RbAu$_{3}$S$_{2}$ (P-3m1, no. 164) by r²SCAN+rVV10 → bulk over shear modulus 2.70, longitudinal sound speed 1.96 km/s, transverse sound speed 0.98 km/s, mean sound speed 1.10 km/s, Debye temperature 110 K, minimum lattice thermal conductivity 0.25 W/(m K)